Calculations on Ir1 Ru3 [Pmm2] with LAK yield a density of states within about 0.2 eV of the Fermi energy of 0.820 states/eV per atom.
With rigid-ion Morse (force field), we obtain for monoclinic Li2ZrO3 (-0.5% biaxial strain in the (001) plane) a strain energy per atom of 0.338 meV atom⁻¹ and an average in-plane stress (tensile positive) of -1.094 GPa.
With DFT-PBE, we obtain for Si1 Sn1 [Imm2] a longest Si–neighbour distance in the first coordination sphere of 2.632 angstrom.
Calculations on GeSi5N8 [Pm] (-1.5% biaxial strain in the (100) plane) with DFT (LDA) yield a longest Ge–neighbour distance in the first coordination sphere of 1.820 angstrom and a strain component in the direction normal to (100) of 1.166 %.
With MACE-MPA-0 (machine-learned potential), we obtain for C4 Hf5 N1 [R-3m] a bulk modulus B0 of 279 GPa.
With r2SCAN+rVV10, we obtain for GeSn2SSe2 [P3m1] a formation enthalpy of -0.36 eV/atom.
With optB88-vdW, we obtain for Bi4 O3 S3 [C2] (remark: doubtful: it includes the strain energy of another functional's geometry) a formation enthalpy of -0.86 eV/atom.
Calculations on Janus SnSSe [P3m1] (+1% biaxial strain in the (0001) plane, other dimensions held) with PBE0 yield a calculated Eg (direct) of 2.402 eV.
Calculations on InAlO3 [R32] (-0.5% biaxial strain in the (0001) plane) with revPBE+D3(BJ) yield a calculated Eg (direct) of 2.764 eV.
With DFT-PBEsol, we obtain for spinel MnRh2O4 (+2.4% biaxial strain in the (001) plane) a calculated Eg (direct) of 0.522 eV.
Calculations on a sheet of TiS2 with DFT-PBEsol yield a softest optical mode frequency at q = 0 (negative if unstable) of 176.7 cm-1.
Calculations on HfSi3C4 [P3m1] with SevenNet-0 (machine-learned potential) (remark: doubtful: the cell is unstable against strain in DFT) yield a bulk modulus B0 of 206 GPa.
With DFT-PBEsol, we obtain for Br3 Cl3 Cs2 Ge2 [Cm] (+2.4% biaxial strain in the (001) plane, other dimensions held) a direction-averaged hole mass mh (harmonic mean) of 0.060 m_0.
With PBE+D3(BJ), we obtain for Hf1 S8 Ti2 Zr1 [P3m1] (+4.5% biaxial strain in the (0001) plane) a lattice parameter along the a axis of 3.661 angstrom, a cell length c of 22.00 angstrom, a crystal density of 4.043 g/cm³, an average distance from each atom to its closest neighbor of 2.518 angstrom, a d_min(S–first shell) of 2.479 angstrom and a longest S–neighbour distance in the first coordination sphere of 2.561 angstrom.
Calculations on RbLaS2 [R-3m] (+0.8% uniaxial strain along [0001]) with PBE+D3(BJ) yield a direction-averaged hole mass mh (harmonic mean) of 0.709 m_0, a strain energy per atom of 0.314 meV atom⁻¹ and a uniaxial stress (tension positive) of 0.418 GPa.
With PET-MAD-S 1.6 (machine-learned potential), we obtain for CdHgSe2 [R3m] a shear modulus (VRH average) of 13.86 GPa, an E_VRH of 37.87 GPa, a relative energy E_rel (reference: Pmn21 structure) of -0.28 meV atom⁻¹, a ν (Hill average) of 0.366, a longitudinal wave velocity of the polycrystalline aggregate of 3.138 km s⁻¹ and a S-wave velocity of the polycrystalline material of 1.442 km s⁻¹.